Relaxed structures from a DFT study of interstitial Ar in Al7BN8 (Cm)

They can include metastable forms and reference structures, such as a clean host or a free molecule. Learned potentials proposed many of the starting structures, and made any amorphous part.

A periodic cell (Al42ArB6N48), relaxed in r2SCAN with forces of up to 0.31 eV/Å left:
97
Lattice="9.7657 0 0.0055 4.8829 -9.1373 0.0027 -0.0177 0 -10.5579" pbc="T T T"
Al 14.6 -9.135 -10.503
Al 5.021 -6.11 -10.525
Al 9.791 -6.13 -10.536
N 12.912 -6.127 -10.516
Al 4.923 -3.067 -10.535
Al 9.925 -3.058 -10.532
N 8.028 -3.004 -10.468
N 3.193 -0.011 -10.537
Al 7.437 -1.321 -9.888
Al 2.591 -1.528 -9.688
N 10.525 -1.525 -9.735
Al 7.402 -7.676 -9.629
Al 12.368 -7.683 -9.589
N 5.547 -7.628 -9.643
N 10.447 -7.618 -9.623
Al 2.484 -4.63 -9.642
N 5.495 -4.563 -9.599
Al 7.368 -4.567 -9.611
N 10.352 -4.61 -9.614
N 5.574 -1.547 -9.616
N 8.454 -0.239 -8.598
Al 10.057 -1.299 -8.001
Al 4.842 -7.693 -7.912
Al 9.883 -7.624 -7.858
N 7.986 -7.814 -7.782
Al 4.86 -4.697 -7.846
N 2.971 -4.602 -7.79
Al 9.812 -4.557 -7.832
Al 4.974 -1.563 -7.838
N 3.076 -1.426 -7.8
N 12.733 -7.152 -7.721
N 7.853 -4.642 -7.695
Ar 7.743 -2.137 -7.568
Al 12.319 -8.81 -7.074
N 5.834 -9.082 -6.972
B 7.407 -9.124 -6.963
N 5.502 -6.189 -6.987
N 10.536 -6.045 -6.974
B 12.185 -5.961 -6.97
Al 2.449 -3.007 -6.973
N 10.33 -2.941 -7.04
N 5.621 -0.036 -7.016
Al 7.337 -6.286 -6.934
N 5.621 -3.255 -6.905
B 7.108 -3.678 -6.667
N 12.73 -6.06 -5.359
N 3.034 -0.043 -5.373
N 8.028 -0.049 -5.354
Al 4.859 -6.144 -5.264
N 7.804 -3.26 -5.304
Al 9.748 -3.087 -5.268
Al 0.151 -0.03 -5.273
Al 4.921 -0.04 -5.287
N 7.982 -6.17 -5.206
Al 9.857 -6.116 -5.236
N 3.067 -3.069 -5.233
Al 4.922 -3.126 -5.177
N 10.389 -7.67 -4.376
Al 12.267 -7.654 -4.415
N 5.494 -1.558 -4.377
Al 7.365 -1.555 -4.409
N 10.362 -1.581 -4.36
Al 7.378 -7.657 -4.324
N 5.501 -7.638 -4.343
N 5.467 -4.663 -4.299
Al 2.468 -4.561 -4.324
N 10.355 -4.572 -4.338
Al 2.481 -1.574 -4.345
Al 7.343 -4.74 -4.229
Al 4.962 -7.656 -2.569
N 12.809 -7.73 -2.621
Al 9.84 -7.623 -2.591
Al 4.965 -1.561 -2.586
N 7.933 -1.461 -2.606
Al 9.845 -1.528 -2.571
N 7.93 -7.516 -2.494
Al 4.945 -4.59 -2.528
Al 9.853 -4.609 -2.549
N 3.037 -4.46 -2.494
N 3.048 -1.678 -2.514
N 7.938 -4.745 -2.44
B 12.228 -9.095 -1.854
N 5.697 -0.017 -1.796
N 5.724 -6.118 -1.714
B 7.361 -6.123 -1.671
N 10.446 -6.127 -1.707
Al 12.286 -6.137 -1.689
B 2.482 -3.082 -1.711
N 5.572 -3.064 -1.702
Al 7.414 -3.062 -1.688
N 10.604 -3.075 -1.732
N 0.671 -0.021 -1.704
Al 2.508 -0.029 -1.68
N 12.746 -9.062 -0.436
N 7.905 -6.108 -0.081
N 3.047 -3.092 -0.126
Al 9.955 -9.129 0.003

A periodic cell (Al42ArB6N48, charge +2), relaxed in r2SCAN with forces of up to 0.18 eV/Å left:
97
Lattice="9.7657 0 0.0055 4.8829 -9.1373 0.0027 -0.0177 0 -10.5579" pbc="T T T"
N 3.124 -0.007 -10.551
Al 4.953 -6.182 -10.536
Al 9.766 -6.129 -10.549
Al 9.916 -3.081 -10.53
Al 4.982 -0.008 -10.546
Al 7.198 -4.596 -10.139
Al 2.558 -4.558 -9.849
Al 7.33 -7.705 -9.654
N 10.443 -4.643 -9.669
N 5.431 -1.563 -9.68
Al 7.327 -1.558 -9.658
Al 2.571 -1.522 -9.674
N 10.48 -1.546 -9.689
N 5.441 -7.702 -9.617
N 10.366 -7.616 -9.617
Al 12.231 -7.623 -9.645
N 5.454 -4.588 -9.641
N 8.249 -1.123 -8.056
N 2.96 -4.382 -8.018
Al 4.875 -7.679 -7.863
Al 9.812 -7.697 -7.865
Ar 8.133 -4.756 -7.896
Al 4.816 -4.619 -7.862
Al 10.818 -4.647 -7.869
Al 10.034 -1.511 -7.912
N 7.926 -7.832 -7.826
Al 5.092 -1.587 -7.843
N 3.072 -1.343 -7.794
N 12.755 -7.458 -7.722
N 7.198 -2.116 -7.724
N 5.765 -9.121 -6.995
Al 12.243 -9.115 -6.953
N 5.449 -6.141 -6.998
N 10.442 -3.068 -7.004
B 2.497 -0.062 -7.024
N 5.533 -0.022 -6.967
N 10.63 -6.232 -6.928
Al 2.575 -2.898 -6.949
N 5.454 -3.208 -6.815
Al 7.147 -6.644 -6.743
B 12.108 -6.525 -6.729
B 6.913 -2.85 -6.568
N 12.693 -6.191 -5.355
N 2.97 -0.034 -5.376
N 7.754 -3.092 -5.321
Al 9.71 -3.082 -5.311
Al 4.855 -0.057 -5.258
Al 0.105 -0.048 -5.264
N 7.95 -6.165 -5.223
Al 9.822 -6.153 -5.215
Al 4.817 -6.14 -5.239
N 3.026 -3.088 -5.195
N 7.988 -0.048 -5.242
Al 4.85 -3.121 -5.091
N 5.48 -7.637 -4.359
N 10.29 -4.589 -4.371
N 10.319 -1.595 -4.368
Al 7.357 -7.672 -4.274
N 10.339 -7.69 -4.332
Al 12.21 -7.736 -4.294
N 5.43 -4.677 -4.301
Al 7.299 -4.672 -4.313
Al 12.164 -4.587 -4.342
Al 2.427 -1.577 -4.342
N 5.459 -1.55 -4.327
Al 7.333 -1.502 -4.307
Al 4.928 -7.674 -2.571
Al 9.815 -7.646 -2.555
Al 9.807 -4.616 -2.572
Al 4.927 -1.556 -2.552
Al 9.821 -1.545 -2.58
N 12.786 -7.777 -2.511
N 7.902 -7.533 -2.495
N 7.889 -4.74 -2.497
Al 4.916 -4.618 -2.536
N 3.003 -4.492 -2.533
N 3.011 -1.675 -2.538
N 7.912 -1.401 -2.517
B 2.443 -3.054 -1.758
N 10.567 -3.083 -1.754
Al 7.392 -3.025 -1.755
B 7.328 -6.184 -1.744
N 5.697 -6.147 -1.713
N 10.405 -6.127 -1.717
Al 12.239 -6.143 -1.717
N 5.553 -3.091 -1.722
Al 2.476 -0.05 -1.689
N 0.644 -0.037 -1.724
N 5.691 -0.026 -1.734
B 7.327 -0.016 -1.698
N 7.87 -6.182 -0.158
N 3.011 -3.037 -0.24
N 7.841 -0.025 -0.165
N 12.898 -6.145 0.005
N 8.036 -3.057 0.005
Al 4.868 -3.044 -0.027
Al 9.747 -0.076 -0.002

A periodic cell (Al42ArB6N48, charge +4), relaxed in r2SCAN with forces of up to 0.63 eV/Å left:
97
Lattice="9.7657 0 0.0055 4.8829 -9.1373 0.0027 -0.0177 0 -10.5579" pbc="T T T"
Al 4.958 -6.16 -10.551
Al 9.864 -9.134 -10.537
N 3.124 -0.016 -10.548
Al 7.194 -4.596 -10.186
Al 7.34 -1.514 -9.888
Al 2.568 -4.538 -9.849
Al 7.338 -7.696 -9.661
Al 12.217 -7.572 -9.659
N 5.463 -4.566 -9.651
N 10.452 -4.631 -9.674
Al 2.506 -1.516 -9.722
N 10.395 -1.527 -9.69
N 5.455 -7.673 -9.62
N 10.354 -7.606 -9.607
N 5.488 -1.563 -9.626
N 7.964 -1.208 -8.073
Ar 8.158 -4.908 -7.952
N 2.985 -4.364 -8.006
Al 9.795 -7.685 -7.861
Al 4.876 -7.624 -7.879
Al 10.811 -4.657 -7.881
Al 4.858 -4.581 -7.882
Al 4.892 -1.504 -7.872
Al 10.138 -1.516 -7.91
N 7.9 -7.855 -7.808
N 2.976 -1.351 -7.814
N 12.757 -7.454 -7.742
N 7.71 -2.397 -7.633
N 5.678 -9.109 -6.999
N 5.458 -6.097 -6.997
N 10.41 -3.077 -6.996
B 2.472 -0.041 -7.015
N 5.514 -0.046 -6.976
Al 12.199 -9.013 -6.908
N 10.636 -6.236 -6.929
N 5.603 -3.06 -6.888
Al 2.546 -2.917 -6.936
Al 7.151 -6.63 -6.729
B 12.116 -6.5 -6.735
B 7.017 -2.873 -6.457
N 12.701 -6.187 -5.366
N 2.946 -0.035 -5.41
Al 9.738 -3.09 -5.268
N 7.964 -6.162 -5.216
Al 4.818 -6.128 -5.24
Al 9.834 -6.146 -5.208
N 3.066 -3.081 -5.219
N 7.781 -3.112 -5.237
N 7.98 -0.051 -5.244
Al 0.094 -0.038 -5.245
Al 4.84 -0.045 -5.247
Al 4.891 -3.086 -5.108
N 5.484 -7.624 -4.37
N 10.324 -4.59 -4.368
N 10.331 -1.587 -4.368
Al 7.36 -7.67 -4.276
N 10.343 -7.69 -4.337
Al 12.212 -7.717 -4.288
N 5.436 -4.651 -4.329
Al 7.301 -4.706 -4.279
Al 12.195 -4.581 -4.341
Al 2.437 -1.575 -4.346
N 5.468 -1.528 -4.326
Al 7.333 -1.474 -4.266
Al 4.94 -7.654 -2.579
Al 9.822 -7.636 -2.552
Al 9.828 -4.612 -2.573
Al 4.929 -1.544 -2.55
Al 9.837 -1.533 -2.574
N 12.792 -7.765 -2.516
N 7.912 -7.53 -2.502
N 7.906 -4.748 -2.495
Al 4.921 -4.598 -2.547
N 3.016 -4.471 -2.535
N 3.019 -1.665 -2.547
N 7.926 -1.384 -2.502
N 10.58 -3.071 -1.757
B 2.45 -3.042 -1.771
Al 7.401 -3.037 -1.799
B 12.215 -9.111 -1.719
B 7.34 -6.184 -1.749
N 5.705 -6.129 -1.726
N 10.419 -6.122 -1.718
Al 12.25 -6.122 -1.722
N 5.563 -3.074 -1.72
N 0.658 -0.019 -1.732
Al 2.489 -0.037 -1.704
N 5.702 -0.019 -1.723
N 12.746 -9.094 -0.172
N 7.878 -6.184 -0.17
N 3.008 -3.01 -0.236
Al 9.786 -6.121 -0.002
N 12.906 -6.116 0.001
N 8.039 -3.06 -0.035
Al 9.926 -3.09 0.005
Al 4.871 -3.031 -0.028
Al 9.762 -0.017 -0.026

A periodic cell (Al42ArB6N48, charge +4, atomic moments summing to 1.4 μB), relaxed in r2SCAN with forces of up to 0.68 eV/Å left:
97
Lattice="9.7657 0 0.0055 4.8829 -9.1373 0.0027 -0.0177 0 -10.5579" pbc="T T T"
Al 4.95 -6.173 -10.543
Al 9.903 -3.094 -10.544
N 3.121 -0.025 -10.539
Al 4.975 -0.007 -10.531
Al 7.179 -4.61 -10.204
Al 7.315 -1.512 -9.867
Al 2.556 -4.548 -9.85
Al 7.335 -7.704 -9.653
Al 12.213 -7.585 -9.658
N 10.443 -4.639 -9.668
Al 2.503 -1.525 -9.708
N 10.401 -1.533 -9.685
N 5.451 -7.684 -9.614
N 10.352 -7.615 -9.606
N 5.457 -4.578 -9.645
N 5.479 -1.579 -9.608
N 8.119 -1.219 -8.062
N 2.969 -4.379 -8.006
Al 9.799 -7.698 -7.859
Al 4.882 -7.634 -7.871
Ar 8.147 -4.88 -7.949
Al 10.8 -4.657 -7.873
Al 4.832 -4.599 -7.88
Al 4.88 -1.524 -7.858
Al 10.105 -1.494 -7.899
N 7.911 -7.854 -7.807
N 2.979 -1.356 -7.803
N 12.758 -7.47 -7.742
N 7.73 -2.376 -7.624
N 5.713 -9.099 -6.988
N 5.453 -6.103 -6.993
N 10.408 -3.071 -7
N 5.524 -0.067 -6.975
B 2.468 -0.044 -7.002
Al 12.203 -9.026 -6.915
N 10.631 -6.244 -6.928
N 5.55 -3.095 -6.865
Al 2.531 -2.923 -6.935
Al 7.141 -6.648 -6.723
B 12.11 -6.507 -6.731
B 6.947 -2.939 -6.493
N 12.694 -6.193 -5.364
N 2.954 -0.04 -5.396
N 7.748 -3.111 -5.28
Al 9.726 -3.092 -5.282
N 7.981 -0.058 -5.251
N 7.955 -6.168 -5.213
Al 9.825 -6.154 -5.206
Al 4.812 -6.135 -5.235
N 3.045 -3.088 -5.212
Al 4.842 -0.057 -5.241
Al 0.099 -0.039 -5.245
Al 4.865 -3.101 -5.093
N 5.479 -7.628 -4.36
N 10.303 -4.593 -4.368
N 10.318 -1.593 -4.369
Al 7.356 -7.678 -4.269
N 10.339 -7.697 -4.333
Al 12.208 -7.727 -4.289
N 5.427 -4.662 -4.316
Al 7.29 -4.71 -4.279
Al 12.176 -4.585 -4.339
Al 2.427 -1.583 -4.34
N 5.458 -1.541 -4.319
Al 7.321 -1.483 -4.277
Al 4.933 -7.664 -2.572
Al 9.817 -4.617 -2.569
Al 9.83 -1.54 -2.575
N 12.785 -7.776 -2.513
Al 9.818 -7.647 -2.548
N 7.906 -7.538 -2.496
N 7.896 -4.747 -2.49
Al 4.911 -4.608 -2.538
N 3.005 -4.481 -2.532
N 3.01 -1.673 -2.54
Al 4.92 -1.555 -2.544
N 7.917 -1.392 -2.506
N 10.569 -3.078 -1.752
B 2.44 -3.049 -1.767
Al 7.393 -3.036 -1.79
B 12.21 -9.125 -1.718
B 7.332 -6.199 -1.743
N 5.699 -6.138 -1.717
N 10.41 -6.129 -1.718
Al 12.241 -6.131 -1.72
N 5.555 -3.084 -1.709
N 0.653 -0.029 -1.729
Al 2.485 -0.047 -1.695
N 5.696 -0.031 -1.715
N 12.745 -9.11 -0.164
N 7.875 -6.196 -0.169
N 3 -3.018 -0.232
Al 9.783 -6.127 0.001
N 12.898 -6.128 0.004
N 8.025 -3.06 -0.015
Al 4.859 -3.044 -0.019
Al 9.763 -0.031 -0.021

A periodic cell (Al42ArB6N48, charge -2), relaxed in r2SCAN with forces of up to 0.14 eV/Å left:
97
Lattice="9.7657 0 0.0055 4.8829 -9.1373 0.0027 -0.0177 0 -10.5579" pbc="T T T"
Al 4.884 -9.123 -10.523
N 8.061 -9.095 -10.511
Al 9.92 -9.107 -10.512
Al 5.051 -6.102 -10.526
Al 9.746 -6.082 -10.509
N 12.951 -6.099 -10.536
Al 4.961 -3.036 -10.528
Al 7.443 -4.676 -9.822
Al 7.451 -1.365 -9.829
Al 2.58 -4.581 -9.681
N 10.517 -4.561 -9.74
Al 2.586 -1.487 -9.666
N 10.515 -1.51 -9.732
N 5.54 -7.626 -9.625
N 10.416 -7.582 -9.608
Al 12.316 -7.603 -9.595
N 5.557 -4.543 -9.592
N 5.571 -1.531 -9.597
Al 7.442 -7.566 -9.534
N 8.336 -5.454 -8.42
N 8.352 -0.558 -8.408
Al 9.951 -4.696 -7.981
Ar 7.717 -2.933 -7.962
Al 9.962 -1.375 -7.975
Al 4.903 -7.681 -7.872
Al 9.757 -7.552 -7.842
N 3.009 -4.629 -7.804
Al 4.919 -4.628 -7.8
N 3.051 -1.466 -7.804
Al 4.949 -1.513 -7.801
N 7.902 -7.889 -7.685
N 12.785 -7.251 -7.744
Al 12.283 -8.909 -7.066
N 10.301 -3.039 -7.069
B 7.361 -9.116 -6.96
N 10.452 -9.12 -6.994
N 5.49 -6.172 -6.996
N 10.649 -6.083 -6.963
B 12.231 -6.036 -6.991
Al 2.433 -3.038 -6.983
N 0.9 -0.001 -6.968
Al 7.343 -5.959 -6.947
N 5.487 -3.09 -6.812
B 6.844 -3.706 -6.303
N 12.756 -6.056 -5.351
N 3.003 -0.057 -5.354
N 12.885 -9.132 -5.316
Al 4.872 -6.11 -5.278
Al 9.9 -6.107 -5.253
Al 9.699 -3.065 -5.299
Al 0.115 -0.013 -5.28
Al 4.887 -0.001 -5.278
N 8.056 -6.174 -5.221
N 7.77 -3.056 -5.217
N 2.998 -3.048 -5.212
Al 4.826 -3.043 -5.109
N 10.406 -7.65 -4.356
N 5.498 -7.614 -4.364
Al 7.381 -7.643 -4.388
Al 12.271 -7.626 -4.397
Al 7.353 -4.701 -4.356
N 10.35 -4.547 -4.359
N 10.329 -1.562 -4.367
Al 7.334 -1.451 -4.364
Al 2.451 -4.556 -4.33
N 5.447 -4.611 -4.314
Al 2.439 -1.547 -4.33
N 5.457 -1.494 -4.322
N 12.811 -7.71 -2.585
Al 4.959 -7.63 -2.59
Al 9.838 -7.6 -2.586
N 7.926 -7.526 -2.57
Al 9.836 -4.594 -2.576
Al 9.836 -1.498 -2.579
N 7.923 -1.371 -2.563
N 7.923 -4.717 -2.548
Al 4.954 -4.57 -2.539
N 3.045 -4.435 -2.503
N 3.043 -1.647 -2.503
Al 4.955 -1.515 -2.543
B 12.251 -9.074 -1.782
N 5.702 -6.106 -1.751
B 7.37 -6.147 -1.774
Al 7.419 -3.043 -1.761
N 10.615 -3.042 -1.773
N 5.558 -9.13 -1.716
Al 7.398 -9.119 -1.667
N 10.586 -9.119 -1.74
N 10.439 -6.1 -1.709
Al 12.278 -6.1 -1.686
B 2.499 -3.04 -1.726
N 5.577 -3.042 -1.711
N 12.771 -9.039 -0.332
N 7.876 -6.156 -0.324
N 3.092 -3.033 -0.148
N 8.077 -3.024 -0.035
Al 9.976 -3.036 -0.02

A periodic cell (Al42ArB6N48, charge -1, atomic moments summing to 0.6 μB), relaxed in r2SCAN with forces of up to 0.23 eV/Å left:
97
Lattice="9.7657 0 0.0055 4.8829 -9.1373 0.0027 -0.0177 0 -10.5579" pbc="T T T"
Al 4.875 -9.127 -10.519
N 8.067 -9.112 -10.524
Al 9.929 -9.109 -10.524
Al 5.049 -6.109 -10.528
Al 9.763 -6.093 -10.526
N 12.949 -6.109 -10.532
Al 4.954 -3.041 -10.532
Al 7.44 -4.687 -9.811
Al 7.444 -1.363 -9.837
Al 2.57 -4.588 -9.685
N 10.502 -4.572 -9.733
Al 2.58 -1.5 -9.678
N 10.512 -1.514 -9.733
N 5.548 -7.629 -9.621
Al 7.443 -7.599 -9.582
N 10.428 -7.587 -9.612
Al 12.332 -7.622 -9.593
N 5.554 -4.545 -9.595
N 5.564 -1.534 -9.596
N 8.297 -5.394 -8.354
N 8.346 -0.573 -8.41
Al 9.945 -4.697 -7.972
Al 9.968 -1.367 -7.977
Al 4.906 -7.674 -7.871
Al 9.801 -7.569 -7.854
Ar 7.716 -2.928 -7.93
N 3.013 -4.626 -7.804
Al 4.908 -4.629 -7.823
N 3.044 -1.465 -7.804
Al 4.935 -1.495 -7.815
N 7.929 -7.932 -7.718
N 12.801 -7.246 -7.734
Al 12.297 -8.911 -7.062
N 10.3 -3.034 -7.071
N 5.789 -9.129 -6.964
N 10.464 -9.127 -6.994
Al 7.392 -6.227 -7.027
N 5.541 -6.136 -6.998
N 10.652 -6.088 -6.964
B 12.237 -6.028 -6.98
Al 2.431 -3.039 -6.985
B 2.485 -0.022 -6.965
N 5.478 -3.079 -6.797
B 6.805 -3.483 -6.256
N 12.765 -6.047 -5.356
N 3.007 -0.048 -5.362
N 12.881 -9.134 -5.309
Al 4.882 -6.101 -5.278
N 8.011 -6.129 -5.268
Al 9.881 -6.095 -5.265
Al 9.723 -3.053 -5.296
Al 0.113 -0.006 -5.278
Al 4.891 -0.002 -5.278
N 7.772 -3.056 -5.205
N 2.979 -3.046 -5.211
Al 4.793 -3.038 -5.082
N 5.499 -7.605 -4.366
Al 7.378 -7.63 -4.391
N 10.391 -7.636 -4.369
Al 12.265 -7.616 -4.403
N 10.333 -4.547 -4.36
N 10.326 -1.551 -4.362
Al 7.35 -4.693 -4.306
Al 2.439 -4.557 -4.329
N 5.459 -4.6 -4.318
Al 2.434 -1.538 -4.329
N 5.457 -1.494 -4.32
Al 7.333 -1.435 -4.336
N 12.81 -7.711 -2.595
Al 4.958 -7.629 -2.588
Al 9.842 -7.599 -2.591
N 7.929 -7.52 -2.58
Al 9.843 -4.591 -2.57
Al 9.836 -1.496 -2.571
N 7.925 -1.378 -2.552
N 7.931 -4.716 -2.527
Al 4.951 -4.571 -2.536
N 3.042 -4.437 -2.51
N 3.038 -1.651 -2.508
Al 4.95 -1.515 -2.54
B 12.247 -9.074 -1.792
B 7.37 -6.15 -1.77
N 10.615 -3.043 -1.772
N 5.559 -9.127 -1.713
Al 7.398 -9.123 -1.679
N 10.588 -9.119 -1.749
N 5.709 -6.103 -1.749
N 10.446 -6.101 -1.715
Al 12.285 -6.105 -1.688
B 2.493 -3.044 -1.725
N 5.576 -3.042 -1.711
Al 7.417 -3.042 -1.743
N 12.768 -9.041 -0.341
N 7.886 -6.167 -0.31
N 3.089 -3.043 -0.148
N 8.071 -3.029 -0.011
Al 9.974 -3.041 -0.015

A periodic cell (Al42ArB6N48, charge +1, atomic moments summing to 0.8 μB), relaxed in r2SCAN with forces of up to 0.26 eV/Å left:
97
Lattice="9.7657 0 0.0055 4.8829 -9.1373 0.0027 -0.0177 0 -10.5579" pbc="T T T"
Al 5.011 -6.108 -10.524
Al 9.763 -6.114 -10.547
N 12.905 -6.082 -10.541
Al 4.912 -3.069 -10.539
Al 9.915 -3.059 -10.54
N 8.019 -3.003 -10.472
N 3.168 -0.006 -10.542
Al 7.398 -1.34 -9.916
Al 12.29 -7.583 -9.656
Al 2.586 -1.529 -9.702
N 10.508 -1.521 -9.737
N 5.496 -7.658 -9.626
Al 7.379 -7.681 -9.626
N 10.409 -7.606 -9.629
Al 2.476 -4.604 -9.65
N 5.492 -4.563 -9.598
Al 7.362 -4.562 -9.608
N 10.344 -4.605 -9.616
N 5.554 -1.542 -9.616
N 8.393 -0.335 -8.52
Al 10.166 -1.342 -7.974
Al 4.898 -7.649 -7.863
Al 9.857 -7.631 -7.863
N 7.968 -7.813 -7.783
N 12.77 -7.211 -7.778
Al 4.87 -4.684 -7.848
N 2.978 -4.632 -7.796
Al 9.82 -4.571 -7.832
Al 4.963 -1.564 -7.837
N 3.055 -1.434 -7.803
N 7.859 -4.632 -7.686
Ar 7.795 -2.118 -7.586
N 5.824 -9.076 -6.963
B 7.403 -9.12 -6.951
Al 12.282 -8.802 -7.026
N 5.521 -6.159 -6.971
N 10.556 -6.071 -6.99
B 12.199 -5.987 -6.998
Al 2.468 -3.034 -6.968
N 10.353 -2.968 -7.032
N 5.601 -0.036 -7.014
Al 7.351 -6.28 -6.923
N 5.646 -3.246 -6.903
B 7.112 -3.694 -6.65
N 12.737 -6.082 -5.39
N 3.031 -0.044 -5.377
Al 4.866 -6.138 -5.253
N 7.809 -3.257 -5.311
Al 9.754 -3.098 -5.267
Al 0.149 -0.031 -5.259
Al 4.917 -0.043 -5.276
N 8.028 -0.049 -5.34
N 7.997 -6.171 -5.204
Al 9.873 -6.126 -5.239
N 3.085 -3.077 -5.238
Al 4.938 -3.121 -5.169
N 10.395 -7.675 -4.37
Al 12.27 -7.657 -4.399
Al 2.486 -1.582 -4.351
N 5.501 -1.555 -4.368
Al 7.368 -1.554 -4.392
N 10.363 -1.589 -4.369
Al 7.381 -7.656 -4.323
N 5.503 -7.635 -4.345
N 5.475 -4.66 -4.295
Al 2.477 -4.571 -4.341
N 10.366 -4.581 -4.345
Al 7.35 -4.745 -4.226
N 12.811 -7.728 -2.602
Al 4.965 -7.646 -2.574
Al 9.843 -7.62 -2.587
Al 9.854 -4.607 -2.558
Al 4.972 -1.556 -2.578
Al 9.848 -1.533 -2.583
N 7.936 -1.44 -2.579
N 7.933 -7.512 -2.494
Al 4.945 -4.588 -2.528
N 3.037 -4.452 -2.51
N 3.053 -1.676 -2.521
N 7.938 -4.743 -2.439
B 12.236 -9.078 -1.823
N 5.712 -0.01 -1.774
N 5.721 -6.118 -1.709
B 7.353 -6.124 -1.673
N 10.44 -6.12 -1.706
Al 12.279 -6.113 -1.709
B 2.479 -3.075 -1.725
N 5.571 -3.063 -1.699
Al 7.41 -3.065 -1.694
N 10.602 -3.071 -1.738
N 0.682 -0.021 -1.735
Al 2.517 -0.026 -1.699
N 12.767 -9.036 -0.371
N 7.877 -6.112 -0.075
N 3.039 -3.082 -0.134
Al 9.924 -9.125 0.004
Al 0.01 -0.009 -0.015

A periodic cell (Al42ArB6N48, charge +3, atomic moments summing to 0.7 μB), relaxed in r2SCAN with forces of up to 0.23 eV/Å left:
97
Lattice="9.7657 0 0.0055 4.8829 -9.1373 0.0027 -0.0177 0 -10.5579" pbc="T T T"
Al 4.959 -6.174 -10.54
N 12.887 -6.139 -10.549
Al 9.914 -3.093 -10.545
N 3.131 -0.023 -10.542
Al 4.993 -0.019 -10.531
Al 7.2 -4.598 -10.16
Al 2.562 -4.554 -9.849
Al 7.338 -7.708 -9.654
Al 12.227 -7.612 -9.652
N 10.448 -4.644 -9.67
Al 7.354 -1.571 -9.718
Al 2.518 -1.525 -9.695
N 10.429 -1.544 -9.684
N 5.45 -7.693 -9.616
N 10.362 -7.619 -9.608
N 5.462 -4.581 -9.64
N 5.467 -1.577 -9.616
N 2.964 -4.374 -8.009
N 8.158 -1.167 -8.012
Al 9.814 -7.707 -7.858
Al 4.882 -7.644 -7.868
Ar 8.157 -4.853 -7.919
Al 10.808 -4.657 -7.873
Al 4.827 -4.591 -7.871
Al 4.902 -1.538 -7.852
Al 10.032 -1.497 -7.906
N 7.921 -7.848 -7.812
N 7.475 -2.368 -7.819
N 3 -1.347 -7.797
N 12.761 -7.462 -7.728
N 5.726 -9.107 -6.991
N 5.454 -6.108 -6.995
N 10.414 -3.069 -7.012
N 5.542 -0.068 -6.97
B 2.469 -0.048 -7.005
Al 12.242 -9.059 -6.914
N 10.633 -6.244 -6.925
Al 2.533 -2.908 -6.937
N 5.498 -3.114 -6.848
Al 7.146 -6.644 -6.733
B 12.112 -6.516 -6.725
B 6.935 -2.884 -6.569
N 12.693 -6.188 -5.355
N 2.959 -0.033 -5.389
N 7.748 -3.087 -5.335
Al 9.714 -3.081 -5.306
N 7.952 -6.163 -5.218
Al 9.823 -6.151 -5.208
Al 4.815 -6.132 -5.235
N 3.034 -3.083 -5.204
Al 4.849 -0.056 -5.246
Al 0.097 -0.038 -5.248
N 7.982 -0.038 -5.223
Al 4.857 -3.101 -5.095
N 5.48 -7.627 -4.358
N 10.294 -4.585 -4.374
N 10.317 -1.592 -4.37
Al 7.357 -7.669 -4.268
N 10.336 -7.691 -4.33
Al 12.207 -7.724 -4.275
N 5.429 -4.659 -4.315
Al 7.295 -4.679 -4.309
Al 12.169 -4.581 -4.339
Al 2.426 -1.577 -4.339
N 5.458 -1.542 -4.319
Al 7.327 -1.488 -4.292
Al 4.932 -7.667 -2.569
Al 9.812 -4.615 -2.572
Al 9.826 -1.543 -2.577
N 12.788 -7.776 -2.5
Al 9.817 -7.647 -2.546
N 7.906 -7.535 -2.493
N 7.894 -4.739 -2.508
Al 4.918 -4.609 -2.539
N 3.008 -4.487 -2.533
N 3.013 -1.672 -2.539
Al 4.925 -1.555 -2.545
N 7.917 -1.399 -2.517
B 2.444 -3.051 -1.764
N 10.578 -3.08 -1.757
Al 7.394 -3.03 -1.777
B 7.33 -6.189 -1.745
N 5.7 -6.139 -1.718
N 10.41 -6.127 -1.718
Al 12.244 -6.135 -1.713
N 5.555 -3.085 -1.712
N 0.649 -0.033 -1.724
Al 2.481 -0.048 -1.689
N 5.695 -0.03 -1.72
B 7.328 -0.009 -1.701
N 7.874 -6.188 -0.164
N 3.009 -3.026 -0.234
N 7.845 -0.018 -0.157
Al 9.787 -6.131 0.005
N 8.046 -3.068 -0.032
Al 4.87 -3.041 -0.017
Al 9.748 -0.056 -0.01
